At the rMS-RPBEl level, MgZnSiAl₂ in I4mm, no. 107 (on the lattice of MgZnGaAl2) shows a density of states within about 0.2 eV of the Fermi level of 0.405 states/eV per atom.

According to PBEsol, InGa₃BAs₅ in R3m, no. 160 (at 2 GPa) has a density of states within about 0.2 eV of the Fermi level of 0.035 states/eV per atom.

At the PBEsol level, TiWAlC in P-6m2, no. 187 (-0.5% uniaxial strain along [1-100]) shows a density of states within about 0.2 eV of the Fermi level of 0.538 states/eV per atom, an energy relative to the unstrained cell of 0.326 meV/atom and a uniaxial stress, positive in tension of -1.481 GPa.

According to MVS, α′-Ag₃In has a density of states within about 0.2 eV of the Fermi level of 0.284 states/eV per atom and a mean Fermi velocity of 12.96 10⁵ m/s.